Computed values

We ran r2SCAN meta-GGA on Cs2NaZrOF5 (space group I4mm) and found that its number of 2p electrons per fluorine atom in filled states is 5.7 and its mean energy of the filled fluorine 2p states measured from the valence band edge is -2.99 eV.
We ran r2SCAN meta-GGA on Pd14PtTe (space group Amm2) and found that its number of 4d electrons per palladium atom in filled states is 9.3, its centre of gravity of the occupied Pd 4d states with respect to the Fermi energy is -2.51 eV, its number of 5d electrons per platinum atom in filled states is 9.0, its centre of gravity of the occupied Pt 5d states with respect to the Fermi energy is -3.07 eV, its number of 5s electrons per tellurium atom in filled states is 1.7 and its centre of gravity of the occupied Te 5s states with respect to the Fermi energy is -12.63 eV.
When V5MoAl2 (space group P-4m2) is calculated with r2SCAN meta-GGA, the number of 3d electrons per vanadium atom in filled states is 4.0, the centre of gravity of the occupied V 3d states with respect to the Fermi energy is -1.41 eV, the number of 4d electrons per molybdenum atom in filled states is 5.5, the centre of gravity of the occupied Mo 4d states with respect to the Fermi energy is -2.15 eV, the number of 3p electrons per aluminum atom in filled states is 2.5 and the centre of gravity of the occupied Al 3p states with respect to the Fermi energy is -2.63 eV.
When PuSeS (space group P21/c) is calculated with r2SCAN meta-GGA, the number of 6d electrons per plutonium atom in filled states is 2.0, the number of 5f electrons per plutonium atom in filled states is 5.3, the centre of gravity of the occupied Pu 5f states with respect to the Fermi energy is -1.24 eV, the number of 4p electrons per selenium atom in filled states is 4.1, the centre of gravity of the occupied Se 4p states with respect to the Fermi energy is -3.79 eV and the number of 3p electrons per sulfur atom in filled states is 4.5.
When Tl2Pb2USe6 (space group C2/m) is calculated with r2SCAN+rVV10, the number of 6s electrons per thallium atom in filled states is 1.9, the mean energy of the filled thallium 6s states measured from the valence band edge is -3.98 eV, the number of 6p electrons per thallium atom in filled states is 1.0, the number of 6s electrons per lead atom in filled states is 1.9, the mean energy of the filled lead 6s states measured from the valence band edge is -6.62 eV and the number of 6p electrons per lead atom in filled states is 1.6.
When CsNaSe (space group P4/nmm) is calculated with r2SCAN+rVV10, the number of 5p electrons per cesium atom in filled states is 5.9, the mean energy of the filled cesium 5p states measured from the valence band edge is -8.37 eV, the number of 4p electrons per selenium atom in filled states is 5.4 and the mean energy of the filled selenium 4p states measured from the valence band edge is -0.61 eV.
When bixbyite Gd2O3 is calculated with r2SCAN meta-GGA, the number of 5d electrons per gadolinium atom in filled states is 1.2, the mean energy of the filled gadolinium 5d states measured from the valence band edge is -2.10 eV, the number of 4f electrons per gadolinium atom in filled states is 7.1, the mean energy of the filled gadolinium 4f states measured from the valence band edge is -1.98 eV, the number of 2p electrons per oxygen atom in filled states is 4.9 and the mean energy of the filled oxygen 2p states measured from the valence band edge is -1.59 eV.
When SrCaCuGe2Si (space group Fmmm) is calculated with r2SCAN meta-GGA, the number of 3d electrons per copper atom in filled states is 9.8, the centre of gravity of the occupied Cu 3d states with respect to the Fermi energy is -3.39 eV, the number of 4s electrons per germanium atom in filled states is 1.5, the centre of gravity of the occupied Ge 4s states with respect to the Fermi energy is -8.96 eV, the number of 4p electrons per germanium atom in filled states is 3.5 and the centre of gravity of the occupied Ge 4p states with respect to the Fermi energy is -2.89 eV.
When Sc2PdPt3Si4 (space group P-4m2) is calculated with r2SCAN meta-GGA, the number of 3p electrons per silicon atom in filled states is 3.0 and the centre of gravity of the occupied Si 3p states with respect to the Fermi energy is -4.43 eV.
When Zr6ON (space group R32) is calculated with r2SCAN meta-GGA, the number of 4d electrons per zirconium atom in filled states is 2.9, the centre of gravity of the occupied Zr 4d states with respect to the Fermi energy is -1.58 eV, the number of 2p electrons per oxygen atom in filled states is 4.8, the centre of gravity of the occupied O 2p states with respect to the Fermi energy is -6.93 eV, the number of 2p electrons per nitrogen atom in filled states is 4.1 and the centre of gravity of the occupied N 2p states with respect to the Fermi energy is -4.75 eV.
We ran r2SCAN meta-GGA on BaSr3Au3 (space group Cmcm) and found that its number of 5p electrons per barium atom in filled states is 6.0, its centre of gravity of the occupied Ba 5p states with respect to the Fermi energy is -14.56 eV, its number of 5d electrons per gold atom in filled states is 9.9 and its centre of gravity of the occupied Au 5d states with respect to the Fermi energy is -4.77 eV.
We ran r2SCAN+rVV10 on RaSe2 (space group C2/c) and found that its number of 4p electrons per selenium atom in filled states is 4.8 and its mean energy of the filled selenium 4p states measured from the valence band edge is -1.93 eV.
When YSn2Ge (space group P4/mmm) is calculated with r2SCAN meta-GGA, the number of 4s electrons per germanium atom in filled states is 1.6, the centre of gravity of the occupied Ge 4s states with respect to the Fermi energy is -8.08 eV, the number of 4p electrons per germanium atom in filled states is 2.6 and the centre of gravity of the occupied Ge 4p states with respect to the Fermi energy is -2.93 eV.
When ScGaAl2O6 (space group C2/c) is calculated with r2SCAN meta-GGA, the number of 3d electrons per scandium atom in filled states is 1.1, the mean energy of the filled scandium 3d states measured from the valence band edge is -2.87 eV, the number of 4s electrons per gallium atom in filled states is 0.5, the mean energy of the filled gallium 4s states measured from the valence band edge is -5.95 eV, the number of 4p electrons per gallium atom in filled states is 0.7 and the mean energy of the filled gallium 4p states measured from the valence band edge is -3.83 eV.
When GaSnO2Cl (space group P21/m) is calculated with r2SCAN+rVV10, the number of 5p electrons per tin atom in filled states is 1.1, the mean energy of the filled tin 5p states measured from the valence band edge is -2.71 eV, the number of 2p electrons per oxygen atom in filled states is 4.9, the mean energy of the filled oxygen 2p states measured from the valence band edge is -3.85 eV, the number of 3p electrons per chlorine atom in filled states is 5.4 and the mean energy of the filled chlorine 3p states measured from the valence band edge is -2.36 eV.
When Fe8Al2Si (space group C2/m) is calculated with r2SCAN meta-GGA, the number of 3d electrons per iron atom in filled states is 6.8, the centre of gravity of the occupied Fe 3d states with respect to the Fermi energy is -2.62 eV, the number of 3p electrons per aluminum atom in filled states is 2.6, the centre of gravity of the occupied Al 3p states with respect to the Fermi energy is -3.96 eV, the number of 3p electrons per silicon atom in filled states is 3.2 and the centre of gravity of the occupied Si 3p states with respect to the Fermi energy is -4.58 eV.
We ran r2SCAN meta-GGA on Ti2ON2 (space group P1) and found that its number of 3d electrons per titanium atom in filled states is 2.1, its mean energy of the filled titanium 3d states measured from the valence band edge is -3.30 eV, its number of 2p electrons per oxygen atom in filled states is 4.9, its mean energy of the filled oxygen 2p states measured from the valence band edge is -4.09 eV, its number of 2p electrons per nitrogen atom in filled states is 4.1 and its mean energy of the filled nitrogen 2p states measured from the valence band edge is -2.56 eV.
When C7H6O5 (space group P21/c) is calculated with r2SCAN+rVV10, the number of 2p electrons per carbon atom in filled states is 2.5, the mean energy of the filled carbon 2p states measured from the valence band edge is -5.43 eV, the number of 1s electrons per hydrogen atom in filled states is 0.5, the mean energy of the filled hydrogen 1s states measured from the valence band edge is -7.38 eV, the number of 2p electrons per oxygen atom in filled states is 4.6 and the mean energy of the filled oxygen 2p states measured from the valence band edge is -5.10 eV.
When CsTlTcF6 (space group P42nm) is calculated with r2SCAN meta-GGA, the number of 5p electrons per cesium atom in filled states is 5.9, the mean energy of the filled cesium 5p states measured from the valence band edge is -6.67 eV, the number of 6s electrons per thallium atom in filled states is 1.9, the mean energy of the filled thallium 6s states measured from the valence band edge is -3.19 eV, the number of 6p electrons per thallium atom in filled states is 0.3 and the mean energy of the filled thallium 6p states measured from the valence band edge is -4.52 eV.
We ran r2SCAN meta-GGA on Fe5Pt6Cu (space group Cmmm) and found that its number of 3d electrons per iron atom in filled states is 6.5, its centre of gravity of the occupied Fe 3d states with respect to the Fermi energy is -3.59 eV, its number of 5d electrons per platinum atom in filled states is 9.1, its centre of gravity of the occupied Pt 5d states with respect to the Fermi energy is -3.82 eV, its number of 3d electrons per copper atom in filled states is 9.7 and its centre of gravity of the occupied Cu 3d states with respect to the Fermi energy is -2.77 eV.
When Ti2TaPt3 (space group Imma) is calculated with r2SCAN meta-GGA, the number of 3d electrons per titanium atom in filled states is 2.9, the centre of gravity of the occupied Ti 3d states with respect to the Fermi energy is -2.11 eV, the number of 5d electrons per tantalum atom in filled states is 4.1, the centre of gravity of the occupied Ta 5d states with respect to the Fermi energy is -2.72 eV, the number of 5d electrons per platinum atom in filled states is 8.8 and the centre of gravity of the occupied Pt 5d states with respect to the Fermi energy is -4.27 eV.
When ScMg2Pd2Zn (space group Pmc21) is calculated with r2SCAN meta-GGA, the number of 3d electrons per scandium atom in filled states is 1.8, the centre of gravity of the occupied Sc 3d states with respect to the Fermi energy is -2.16 eV, the number of 4d electrons per palladium atom in filled states is 9.6, the centre of gravity of the occupied Pd 4d states with respect to the Fermi energy is -3.53 eV, the number of 3d electrons per zinc atom in filled states is 10 and the centre of gravity of the occupied Zn 3d states with respect to the Fermi energy is -7.36 eV.
When Ni9ZnAs2 (space group I4/mmm) is calculated with r2SCAN meta-GGA, the number of 3d electrons per nickel atom in filled states is 8.9, the centre of gravity of the occupied Ni 3d states with respect to the Fermi energy is -2.03 eV, the number of 3d electrons per zinc atom in filled states is 10, the centre of gravity of the occupied Zn 3d states with respect to the Fermi energy is -7.40 eV, the number of 4s electrons per arsenic atom in filled states is 1.7 and the centre of gravity of the occupied As 4s states with respect to the Fermi energy is -12.78 eV.
We ran r2SCAN meta-GGA on Na6PtF12 (space group P-1) and found that its number of 5d electrons per platinum atom in filled states is 7.4, its mean energy of the filled platinum 5d states measured from the valence band edge is -3.00 eV, its number of 2p electrons per fluorine atom in filled states is 5.6 and its mean energy of the filled fluorine 2p states measured from the valence band edge is -2.46 eV.
We ran r2SCAN meta-GGA on Al2WO6 (space group P-31m) and found that its number of 3p electrons per aluminum atom in filled states is 0.6, its mean energy of the filled aluminum 3p states measured from the valence band edge is -4.44 eV, its number of 5d electrons per tungsten atom in filled states is 3.0, its mean energy of the filled tungsten 5d states measured from the valence band edge is -4.71 eV, its number of 2p electrons per oxygen atom in filled states is 5.0 and its mean energy of the filled oxygen 2p states measured from the valence band edge is -3.02 eV.
We ran r2SCAN meta-GGA on Sr3Ga2Sn4 (space group C2/m) and found that its number of 4s electrons per gallium atom in filled states is 1.3, its centre of gravity of the occupied Ga 4s states with respect to the Fermi energy is -6.50 eV, its number of 4p electrons per gallium atom in filled states is 2.2, its centre of gravity of the occupied Ga 4p states with respect to the Fermi energy is -3.50 eV, its number of 5s electrons per tin atom in filled states is 1.5 and its centre of gravity of the occupied Sn 5s states with respect to the Fermi energy is -7.39 eV.
When CrNi2 (space group Cmcm) is calculated with r2SCAN meta-GGA, the number of 3d electrons per chromium atom in filled states is 5.1, the centre of gravity of the occupied Cr 3d states with respect to the Fermi energy is -2.42 eV, the number of 3d electrons per nickel atom in filled states is 8.8 and the centre of gravity of the occupied Ni 3d states with respect to the Fermi energy is -2.18 eV.
When La2Ni3Si (space group P63/mmc) is calculated with r2SCAN meta-GGA, the number of 3p electrons per silicon atom in filled states is 3.0 and the centre of gravity of the occupied Si 3p states with respect to the Fermi energy is -3.16 eV.
We ran r2SCAN meta-GGA on SrPdAu11 (space group C2/m) and found that its number of 4d electrons per palladium atom in filled states is 9.5, its centre of gravity of the occupied Pd 4d states with respect to the Fermi energy is -2.50 eV, its number of 5d electrons per gold atom in filled states is 9.8 and its centre of gravity of the occupied Au 5d states with respect to the Fermi energy is -4.16 eV.
We ran r2SCAN meta-GGA on BaVO2(AsO4) (space group P21/c) and found that its number of 5p electrons per barium atom in filled states is 5.9, its mean energy of the filled barium 5p states measured from the valence band edge is -9.83 eV, its number of 3d electrons per vanadium atom in filled states is 2.9, its mean energy of the filled vanadium 3d states measured from the valence band edge is -3.00 eV, its number of 4s electrons per arsenic atom in filled states is 0.5 and its mean energy of the filled arsenic 4s states measured from the valence band edge is -7.93 eV.
When NiPdSn (space group P21/m) is calculated with r2SCAN meta-GGA, the number of 3d electrons per nickel atom in filled states is 8.9, the centre of gravity of the occupied Ni 3d states with respect to the Fermi energy is -1.69 eV, the number of 4d electrons per palladium atom in filled states is 9.4, the centre of gravity of the occupied Pd 4d states with respect to the Fermi energy is -3.31 eV, the number of 5s electrons per tin atom in filled states is 1.4 and the centre of gravity of the occupied Sn 5s states with respect to the Fermi energy is -8.12 eV.
When CrRh4Pt (space group Pmmm) is calculated with r2SCAN meta-GGA, the number of 3d electrons per chromium atom in filled states is 4.9, the centre of gravity of the occupied Cr 3d states with respect to the Fermi energy is -2.21 eV, the number of 4d electrons per rhodium atom in filled states is 8.2, the centre of gravity of the occupied Rh 4d states with respect to the Fermi energy is -2.99 eV, the number of 5d electrons per platinum atom in filled states is 8.8 and the centre of gravity of the occupied Pt 5d states with respect to the Fermi energy is -3.93 eV.